We ran GGA-PBEsol on BeZn3Se3S (R3m, No. 160) and found that its mean electronic relative permittivity is 6.739 and its long-wavelength refractive index (mean over directions) is 2.596.
We ran GGA-PBEsol on Ca3GeN3 (R-3, No. 148) (remark: doubtful) and found that its mean electronic relative permittivity is 6.675 and its long-wavelength refractive index (mean over directions) is 2.584.